Calculated properties

Q: What does r²SCAN on r²SCAN+rVV10 geometries give for a surface Si atom (bonded to O and 2 Si, and to O of the adsorbate; 1.5 Å below the adsorbate-free surface's top heavy atom) beside reacted N2O (split into N2 (with no bond to the surface) and O (on Si)) on Si(100)-(2×1) with one OH and one H coadsorbed on each dimer in a non-alternating arrangement along the row (adsorbed at an areal density of 0.85/nm²) (remark: other products may be lower)?
A: The Bader effective charge of silicon in the ground state is 1.70 e and the final-state partial charge on Si from Bader analysis, including the charge of the core hole is 0.89 e.

Task: estimate the DFT-r2SCAN result for F on C's site next to N on C's site in 4H-SiC (P63mc) (4H polytype, charge 0, on the C site with 4 Si at 1.89 Å and the C site with 4 Si at 1.88 to 1.90 Å, atom: Si with 1 F at 1.64 Å, 2 C at 1.83 Å and 3 Si at 2.40 to 2.65 Å, 1.6 Å from the defect).
Answer: ground-state partial charge on silicon from Bader analysis 1.96 e and defect-induced change in the Bader charge on silicon -0.77 e

Task: estimate the r²SCAN on r²SCAN+rVV10 geometries result for a surface Si atom (bonded to 3 N, and to S of the adsorbate; 0.3 Å below the adsorbate-free surface's top heavy atom) beside reacted EtSH (split into C2H5S (on N and Si) and H (on Si)) on bare β-Si3N4 (0001) surface (adsorbed at an areal density of 0.67/nm²) (remark: the surface is metastable, as it has a lower form; other products may be lower).
Answer: Bader effective charge of silicon in the ground state 2.92 e and final-state partial charge on Si from Bader analysis, including the charge of the core hole 2.57 e

Task: estimate the r²SCAN on r²SCAN+rVV10 geometries result for a Si atom (in C2H6ClSi; bonded to 2 C and Cl, and to Rh of the surface) of reacted SiMe2Cl2 (split into C2H6ClSi (on Rh) and Cl (on Rh)) on pristine rhodium (111) substrate (adsorbed at an areal density of 1.01/nm²) (remark: other products may be lower).
Answer: Bader effective charge of silicon in the ground state 2.34 e, final-state partial charge on Si from Bader analysis, including the charge of the core hole 1.27 e and gain in QTAIM electron population of the adsorbate due to the core hole (exaggerates the charge transfer) 1.17

Task: estimate the r²SCAN on r²SCAN+rVV10 geometries result for a surface Si atom (bonded to 3 Co and 2 Si, and to Cl and Mo of the adsorbate; 0.1 Å above the adsorbate-free surface's top heavy atom) beside intact adsorbed MoO2Cl2 on uncovered (111) face of CoSi2 with a terminal silicon–cobalt–silicon trilayer (adsorbed at an areal density of 0.91/nm²) (remark: partly dissociated, with a bond stretched by over 18%).
Answer: Bader effective charge of silicon in the ground state 0.85 e and final-state partial charge on Si from Bader analysis, including the charge of the core hole 0.00 e

Task: estimate the r²SCAN on r²SCAN+rVV10 geometries result for a Si atom (bonded to N and 3 C) of intact adsorbed SiMe3(NEt2) on bare Mo(110) (coverage 0.89 per nm²) (remark: the hole is probably overscreened in this small cell).
Answer: final-state partial charge on Si from Bader analysis, including the charge of the core hole 2.02 e and gain in QTAIM electron population of the adsorbate due to the core hole (exaggerates the charge transfer) 0.43

Task: estimate the r²SCAN on r²SCAN+rVV10 geometries result for a surface Si atom (bonded to 4 O; 1.7 Å below the surface's top heavy atom; one of 7 alike) of amorphous SiO2 with 4.1 OH per nm² (remark: one small patch, and a learned potential made the glass; the surface is metastable, as it has a lower form).
Answer: Bader effective charge of silicon in the ground state 3.23 e, final-state partial charge on Si from Bader analysis, including the charge of the core hole 3.49 e and initial-state Si 2p3/2 CLS range over like atoms (max − min) 0.70 eV

Task: estimate the r²SCAN on r²SCAN+rVV10 geometries result for a Si atom (in Cl3Si; bonded to 3 Cl, and to Ir of the surface) of reacted Si2Cl6 (split into Cl2Si (on Ir), Cl3Si (on Ir) and Cl (on Ir)) on bare Ir(111) (coverage 0.98 per nm²) (remark: other products may be lower).
Answer: Bader effective charge of silicon in the ground state 2.44 e, final-state partial charge on Si from Bader analysis, including the charge of the core hole 1.49 e and gain in QTAIM electron population of the adsorbate due to the core hole (exaggerates the charge transfer) 1.30